Computed values

At the r²SCAN level, intergranular diffusion of S along the Σ5 (310)[001] symmetrical tilt boundary in fcc Au (remark: this method missed its lab check) shows a migration barrier of the S_Au–V_Au complex in the [001] direction of 0.49 eV, a migration energy of the S interstitial or interstitialcy along [001] of 0.24 eV and a migration energy of the S interstitial or interstitialcy along [1-30] of 0.56 eV.